First-principles data

| crystal | symmetry | case | functional | remark | electron affinity χ [eV] | experiment |
|---|---|---|---|---|---|---|
| (11-20) Pb4S3Se surface | R-3m, no. 166 | 4.2 Å film | DFT-PBEsol | - | 3.15 | - |
| Cd2SSe | P3m1 | (11-20) surface, 8.6 Å film | r2SCAN+D4 | - | 4.19 | - |
| Sb4Se3S3 | - | freestanding sheet | DFT-PBEsol | doubtful | 4.77 | - |
| rutile (titanium dioxide) | - | (100) face, 11.5 Å film | DFT-HSE06 | - | 5.07 | TiO2 (rutile, P42/mnm): electron affinity 4 eV (single crystal, vacuum-reduced n-type, derived using Au work function 4.9 eV, Au Schottky barrier height) |
| (11-20) LiScTe2 surface | R3m, no. 160 | 9.2 Å film | DFT-r2SCAN | - | 3.89 | - |
| (100) Mg2Cd2HgTeSe4 surface | C2, no. 5 | 19.4 Å film | DFT-PBEsol | doubtful: the cells may differ in a second way, such as a distortion that only some of them made, so their differences needn't come from the stated change | 4.76 | - |
| Au2SO4 (gold(I) sulfate) | Fddd, no. 70 | freestanding sheet, 1 layer | r2SCAN+rVV10 | - | 3.89 | - |
| (010) Ga3AlN4 surface | Cm, no. 8 | 6.4 Å film | DFT-r2SCAN | - | 3.72 | - |
| (010) GaAlAsP surface | Cm, no. 8 | 11.8 Å film | DFT-PBE | - | 4.20 | - |
| CdGeAs2 (cadmium germanium arsenide) | - | thin film exposing the (110) face, about 8 Å thick (on the ordered crystal's own axes), with P for the outermost As | DFT-r2SCAN | - | 4.44 | - |
| Cs2SnF6 | P-3m1 | (11-20) surface, 6.3 Å film | PBE+D3(BJ) | - | 1.86 | - |
| (110) zinc-blende aluminum nitride surface | - | 9.3 Å film | HSE06@PBE | - | 2.72 | AlN (wurtzite, P63mc): electron affinity 1.9 eV (298 K) |
| LiNbO3-type ZnSnO3 | R3c | (11-20) surface, 10.7 Å film | DFT-PBE | - | 6.14 | - |
| (110) α-copper indium diselenide surface | - | 8.3 Å film | DFT-PBE | - | 4.41 | CuInSe2 (chalcopyrite, I-42d): electron affinity 4.58 eV (300 K) |
| rhombohedral boron nitride | - | freestanding sheet, 4 layers | DFT (LDA) | doubtful | 2.24 | BN (cubic, F-43m): electron affinity -0.3 eV |
| (11-20) NaGeN surface | P63mc, no. 186 | 4.7 Å film | PBE+D3 | - | 1.84 | - |
| CdSnCl4 | C2/m, no. 12 | freestanding sheet, 1 layer | DFT (LDA) | - | 4.10 | - |
| (11-20) In3NPAs surface | P3m1, no. 156 | 6.1 Å film | DFT-PBE | - | 4.51 | - |
| (001) SnOS surface | P213, no. 198 | 5.7 Å film | DFT (LDA) | - | 5.58 | - |
| HfSiO4 (hafnium silicate) | Cmmm, no. 65 | (010) face, 6.5 Å film | HSE06@PBE | - | 4.65 | - |
| Ga4TeS3 | - | freestanding sheet | vdW-DF-cx | doubtful | 4.13 | - |
| (110) chalcopyrite copper indium sulfide surface | I-42d, no. 122 | 3.9 Å film | DFT-PBE | - | 3.69 | CuInS2 (chalcopyrite, I-42d): electron affinity 4.04 eV |
| Cd2HgSTe2 | Imm2 | (010) surface, 8.9 Å film | DFT-PBEsol | - | 4.45 | - |
| stishovite (silica) | - | (110) face, 8.9 Å film | HSE06@PBE | - | 3.52 | SiO2 (phase not stated): electron affinity 0.9 eV |
| (11-20) wurtzite mercury selenide surface | - | 4.3 Å film | DFT-HSE06 | - | 3.75 | - |
| beta-gallium selenide | P63/mmc, no. 194 | freestanding sheet, 1 layer | HSE06@PBE | - | 3.34 | GaSe (phase not stated): electron affinity 3.35 eV |
| AlNbN2Br2 | Pm, no. 6 | freestanding sheet, 1 layer | WC | - | 4.50 | - |
| (11-20) CuPt-ordered InGaAs2 surface | - | 4.2 Å film | DFT-PBE | - | 3.42 | - |
| HfO2 (hafnium oxide) | - | thin film exposing the (100) face, about 10 Å thick | DFT-PBEsol | - | 3.09 | - |
| GeSb2S2Te2 | - | freestanding sheet | PBE+D3(BJ) | doubtful | 4.98 | - |
| (110) beta-cesium chloride surface | - | 17.5 Å film | DFT-PBEsol | - | 1.30 | - |
| AgNO2 (silver nitrite) | Imm2, no. 44 | freestanding sheet, 3 layers | r2SCAN+D3(BJ) | - | 5.58 | - |